DFT results

At the HSEsol level, MgPo [F4̄3m, cubic] shows a formation energy per atom of -0.75 eV per atom.
According to r2SCAN+rVV10, Cs₂PdCl₄ [P4/mmm, tetragonal] has a formation energy per atom of -1.69 eV per atom.